First-principles data

| formula | symmetry | functional | remark | mixing enthalpy with respect to C2/m MgCu2Zn6 and C2/m MgAg2Zn6 [meV/atom] |
|---|---|---|---|---|
| Zn6AgCuMg | Cm, No. 8 | DFT-HSE06 | doubtful: it includes the strain energy of another functional's geometry | 7.686 |